[ωB97M-V/SMD//B3LYP-D4] second transition state in the aqueous oxidation of the Si-H bond of SiH2(GeH3)-H (a cluster model of SiGe) by HO2⁻, 3 further explicit waters, etchant at 1 mol/L, multistep oxidation; at this point: H-O forms, Si-H breaks, O-O breaks and H transfer (remark: probably too high, as this functional overestimates saddles with a long O-O bond): Si-H Wiberg bond order (bond to the leaving group) = 0.52, intrinsic atomic orbital charge on the central Si = 0.69 e, intrinsic atomic orbital charge on the leaving H = -0.18 e
[ωB97M-V/SMD//B3LYP-D4] first transition state in the aqueous oxidation of the Si-H bond of SiH(SiH3)2-H (a cluster model of silicon) by H2O2, 3 further explicit waters, etchant at 1 mol/L, multistep oxidation; at this point: Si-O forms and 2 H transfers: Si-H Wiberg bond order (bond to the leaving group) = 0.91, intrinsic atomic orbital charge on the central Si = 0.42 e, intrinsic atomic orbital charge on the leaving H = -0.16 e, Si-O Wiberg bond order (forming bond) = 0.27
[ωB97M-V/SMD//B3LYP-D4] second transition state in the aqueous oxidation of the Si-H bond of Si(SiH3)(PH2)(OH)-H (a cluster model of silicon with phosphorus) by H2O2, 3 further explicit waters, etchant at 1 mol/L, multistep oxidation; at this point: H-O forms, Si-H breaks, O-O breaks and H transfer: Si-H Wiberg bond order (bond to the leaving group) = 0.57, intrinsic atomic orbital charge on the central Si = 0.99 e, intrinsic atomic orbital charge on the leaving H = -0.20 e
[ωB97M-V/SMD//B3LYP-D4] the first transition state in the aqueous cleavage of the Si-H bond of SiH2(SiH3)-H (a cluster model of silicon) by OH⁻, 3 further explicit waters, etchant at 1 mol/L, associative path; at this point: Si-O forms: Si-H Wiberg bond order (bond to the leaving group) = 0.94, intrinsic atomic orbital charge on the central Si = 0.44 e, intrinsic atomic orbital charge on the leaving H = -0.15 e, Si-O Wiberg bond order (forming bond) = 0.16
[ωB97M-V/SMD//B3LYP-D4] intermediate in the aqueous cleavage of the Si-H bond of Si(OSiH3)(SiH3)(OH)-H (a cluster model of silicon with oxygen) by HF2⁻, 3 further explicit waters, etchant at 1 mol/L, associative path; at this point: adduct: Si-H Wiberg bond order (bond to the leaving group) = 0.84, intrinsic atomic orbital charge on the central Si = 1.27 e, intrinsic atomic orbital charge on the leaving H = -0.22 e, Si-F Wiberg bond order (new bond) = 0.41
[ωB97M-V/SMD//B3LYP-D4] intermediate in the aqueous cleavage of the Si-H bond of Si(OSiH3)3-H (a cluster model of silicon's native oxide) by NH3, 3 further explicit waters, etchant at 1 mol/L, associative path; at this point: adduct: Si-H Wiberg bond order (bond to the leaving group) = 0.78, intrinsic atomic orbital charge on the central Si = 1.54 e, intrinsic atomic orbital charge on the leaving H = -0.27 e, Si-N Wiberg bond order (new bond) = 0.42
[ωB97M-V/SMD//B3LYP-D4] second transition state in the aqueous cleavage of the Si-H bond of Si(OSiH3)(SiH3)(OH)-H (a cluster model of silicon with oxygen) by F⁻, 3 further explicit waters, etchant at 1 mol/L, associative path; at this point: Si-H breaks and 2 H transfers: Si-H Wiberg bond order (bond to the leaving group) = 0.16, intrinsic atomic orbital charge on the central Si = 1.50 e, intrinsic atomic orbital charge on the leaving H = -0.37 e
[ωB97M-V/SMD//B3LYP-D4] aqueous-phase SiH(SiH3)2-H, before any attack on the bond shown by the dash: Si-H Wiberg bond order (bond to the leaving group) = 0.96, intrinsic atomic orbital charge on the central Si = 0.20 e, intrinsic atomic orbital charge on the leaving H = -0.11 e, HOMO energy = -9.796 eV, LUMO energy (may be a diffuse state) = 1.121 eV
[ωB97M-V/SMD//B3LYP-D4] aqueous Si(SiH3)(PH2)(OH)-H, before any attack on the bond shown by the dash: Si-H Wiberg bond order (bond to the leaving group) = 0.89, intrinsic atomic orbital charge on the central Si = 0.83 e, intrinsic atomic orbital charge on the leaving H = -0.17 e, HOMO energy = -9.307 eV, LUMO energy (may be a diffuse state) = 0.944 eV
[ωB97M-V/SMD//B3LYP-D4] first intermediate in the aqueous cleavage of the Si-H bond of Si(OSiH3)3-H (a cluster model of silicon's native oxide) by OH⁻ with N(CH3)4⁺, 3 further explicit waters, etchant at 1 mol/L, its parts already together, associative path; at this point: adduct: Si-H Wiberg bond order (bond to the leaving group) = 0.78, intrinsic atomic orbital charge on the central Si = 1.60 e, intrinsic atomic orbital charge on the leaving H = -0.25 e
[ωB97M-V/SMD//B3LYP-D4] second transition state in the aqueous oxidation of the Si-H bond of SiH(GeH3)F-H (a cluster model of SiGe) by peracetic acid, 3 further explicit waters, etchant at 1 mol/L, multistep oxidation; at this point: H-O forms, Si-H breaks, O-O breaks and H transfer: Si-H Wiberg bond order (bond to the leaving group) = 0.62, intrinsic atomic orbital charge on the central Si = 1.05 e, intrinsic atomic orbital charge on the leaving H = -0.19 e
[ωB97M-V/SMD//B3LYP-D4] first intermediate in the aqueous cleavage of the Si-H bond of SiH-H on an edge of a ten-atom cage cut from silicon and capped with H, as on a (100) face (a cluster model of silicon) by OH⁻, 3 further explicit waters, etchant at 1 mol/L, associative path; at this point: adduct: Si-H Wiberg bond order (bond to the leaving group) = 0.91, intrinsic atomic orbital charge on the central Si = 0.70 e, intrinsic atomic orbital charge on the leaving H = -0.16 e, Si-O Wiberg bond order (new bond) = 0.52
[ωB97M-V/SMD//B3LYP-D4] first transition state in the aqueous cleavage of the Si-H bond of Si(OH)F2-H by OH⁻, 3 further explicit waters, etchant at 1 mol/L, associative path; at this point: Si-O forms and 2 H transfers: Si-H Wiberg bond order (bond to the leaving group) = 0.83, intrinsic atomic orbital charge on the central Si = 1.74 e, intrinsic atomic orbital charge on the leaving H = -0.24 e, Si-O Wiberg bond order (forming bond) = 0.23
[ωB97M-V/SMD//B3LYP-D4] second transition state in the aqueous cleavage of the Si-H bond of SiH3-H by OH⁻, 3 further explicit waters, etchant at 1 mol/L, associative path; at this point: Si-H breaks: Si-H Wiberg bond order (bond to the leaving group) = 0.22, intrinsic atomic orbital charge on the central Si = 0.93 e, intrinsic atomic orbital charge on the leaving H = -0.48 e
[ωB97M-V/SMD//B3LYP-D4] the transition state in the aqueous oxidation of the Si-H bond of Si(SiH3)3-H (a cluster model of silicon) by peracetic acid, 3 further explicit waters, etchant at 1 mol/L, one-step oxidation; at this point: Si-O forms, H-O forms, Si-H breaks, O-O breaks and 2 H transfers (remark: probably too high, as this functional overestimates saddles with a long O-O bond): Si-H Wiberg bond order (bond to the leaving group) = 0.62, intrinsic atomic orbital charge on the central Si = 0.04 e, intrinsic atomic orbital charge on the leaving H = 0.02 e, Si-O Wiberg bond order (forming bond) = 0.12
[ωB97M-V/SMD//B3LYP-D4] the second transition state in the aqueous oxidation of the Si-H bond of SiH2F-H by HO2⁻, 3 further explicit waters, etchant at 1 mol/L, multistep oxidation; at this point: H-O forms, Si-H breaks, O-O breaks and H transfer (remark: probably too high, as this functional overestimates saddles with a long O-O bond): Si-H Wiberg bond order (bond to the leaving group) = 0.53, intrinsic atomic orbital charge on the central Si = 1.20 e, intrinsic atomic orbital charge on the leaving H = -0.16 e